Computed values

BaAgNiAl5 (C2/m), +0.75% uniaxial strain parallel to [010] by PBEsol → electronic density of states near the Fermi level (within about 0.4 eV) 0.324 states/eV per atom, total energy per atom referenced to zero strain 0.346 meV per atom, uniaxial stress σ (positive in tension) 0.824 GPa
Ti4MoCu3 (P4/mmm) by r2SCAN → calculated band gap 0.00 eV
TaNbPdS6 (Cm) by MS-B86bl → electronic density of states near the Fermi level (within about 0.2 eV) 0.129 states/eV per atom
NbW2AgAl5 (C2), (100)-plane biaxial strain: -1% by MACE-MPA-0 (machine-learned potential) → atomic volume 15.8 Å3/atom